Calculations on an O vacancy with added H near the interface of amorphous HfO2 on amorphous InGaZnO4 (6.3 Å into the amorphous InGaZnO4 from interface 1) with HISS (remark: one site in one model; the glass itself may hold the carrier; the passivant doesn't stay bonded at the defect; includes a wider rearrangement of the stack; its depth differs with its charge; the same calculation in HSE06 missed its lab check) yield a Fermi level above the amorphous InGaZnO4 VBM at which charge states +3 and +1 have equal formation energy of 2.87 eV.